Formula & System & Method & Remark & Result \\
\hline
bare anatase TiO2(101) & reaction Ti* + 4 HCOOH(g) → Ti vacancy holding 4 H + Ti(HCOO)4(g) at a top Ti atom (originally bonded to 5 O), 1.55 nm² cell & r2SCAN+rVV10 & this method missed its lab check on which materials etch; the last uptake includes an O atom's return to its site & net reaction energy per atom removed -0.81 eV \\
MeNH2 adsorbed on bare W(110) & coverage 0.88 per nm², intact & r2SCAN+rVV10 & this method missed its lab check & ΔE$_{ads}$ (negative means binding) -1.54 eV \\
free monolayer of WSe2 & - & HSE06//r2SCAN+rVV10 & a thin slab's edges, which may be those of its other face & valence-band maximum (VBM) referenced to the vacuum level -5.48 eV; E$_{C}$ relative to E$_{vac}$ -3.44 eV \\
V_S near the a-SiO$_{2}$/1L-MoS$_{2}$ interface & 1.5 Å into the monolayer MoS2 from interface 1, total charge 0, reaction: the S vacancy + H2 → 2 H on its cations & HISS & one path at one site in one model; a higher saddle may be missing; a lower spin state wasn't relaxed; not checked against measurements & transition-state energy, E$_{TS}$, with the bare neutral site and H$_{2}$ in the gas phase as the energy zero 0.51 eV \\
free-standing ZrO$_{2}$ slab (parent phase: polar orthorhombic Pca21, orientation: (101), cation layers: 8) & polar axis c, in-plane lattice relaxed, with areas as cut, with 1 × (OH⁻ added on the positive face and H⁺ added on the negative face) per 37 Å² cell & PBEsol on r2SCAN+rVV10 geometries & not checked against measurements; sensitive to the arrangement of H & vacuum level on the side the polarization points toward minus that on the opposite side -0.09 eV \\
Al(CH$_{3}$)$_{2}$Cl* dissociation to Al(CH$_{3}$)$_{2}$* + Cl* at the (110) surface of molybdenum & - & harmonic transition-state theory on optB88-vdW//rev-vdW-DF2 & the same calculation in rev-vdW-DF2 missed its lab check on barriers; it probably has a faster way to split & log10 of the forward rate constant in s⁻¹ at 200 °C 12.6; log10 of the forward rate constant in s⁻¹ at 300 °C 12.7; log10 of the forward rate constant in s⁻¹ at 400 °C 12.7; log10 k$_{b}$ (s⁻¹ per site, unit coverages) at 300 °C 8.4; log10 of the reactive sticking coefficient at 300 °C 0.0 \\
gas-phase dissociative electron attachment e⁻ + GeMe2I → GeMeI⁻ + CH3 & - & ωB97M-V//ωB97X-D3(BJ) & not checked against measurements & thermochemical threshold at 0 K 0.45 eV \\
gas-phase reaction Hf(MeCp)2(CH3)2 + HOSiH2OSiH2OH → Hf(OSiH2OSiH2OH)(MeCp)2(CH3) + CH4 & second reactant: a molecular model of a pair of neighbouring silanols; surface modeled: silica & PW6B95-D3(BJ)//ωB97X-D3(BJ) & not checked against measurements & enthalpy change of the reaction at 298 K -217.1 kJ mol⁻¹ \\
amorphous Si$_{3}$N$_{4}$ with 4.3×10¹⁴ cm⁻² NH$_{2}$ and 4.3×10¹⁴ cm⁻² NH & reaction N-H* + MoOF4 → N-MoOF3* + HF at a full inhibitor layer of acetic acid (bound by AcOH + NH2* → C2H3O2* + NH3; 4.3 per nm²), 1.16 nm² cell, gas at 10 Pa & transition-state theory on r2SCAN+rVV10 & not checked against measurements; a structure isn't fully relaxed; from a constrained structure, not a true saddle; its edge-sharing tetrahedra may be unusually reactive; one patch of a glass that a learned potential made; the slab has a lower form; with estimated vibrations & log₁₀ of the net reaction rate per surface site (s⁻¹) at 250 °C, side reactions ignored 0.2; log₁₀ of the net reaction rate per surface site (s⁻¹) at 400 °C, side reactions ignored 0.5; log₁₀ of the net reaction rate per surface site (s⁻¹) at 550 °C, side reactions ignored 0.7 \\
a free-standing (001) film of 6 cation layers cut from non-polar orthorhombic (Pbcn) HfO2 & indexed on a 4.9 × 5.7 × 5.2 Å cell, with 2 H2O taken up on each face per 28 Å² cell & HSE06 on r2SCAN+rVV10 geometries & not checked against measurements; sensitive to the arrangement of H & absolute electrostatic potential energy difference between the vacuum regions on either side of the slab 0.00 eV; Δ(E$_{vac}$ − E$_{VBM}$) relative to the bare film (bulk VBM, mean of the two faces) -0.52 eV \\
the gas-phase dissociative electron attachment e⁻ + SeO2Br2 → SeOBr2⁻ + O & - & ωB97M-V//ωB97X-D3(BJ) & not checked against measurements & thermochemical threshold at 0 K -0.79 eV \\
pair of neutral B and La atoms in vacuum & lowest electronic state found, head-on collision, by centre-of-mass energy & scalar-relativistic LDA & not checked against measurements & turning-point distance for a collision energy of 1 eV 1.525 Å; turning-point distance for a collision energy of 3 eV 1.452 Å; turning-point distance for a collision energy of 10 eV 1.297 Å; turning-point distance for a collision energy of 30 eV 1.107 Å; turning-point distance for a collision energy of 100 eV 0.856 Å; turning-point distance for a collision energy of 300 eV 0.624 Å \\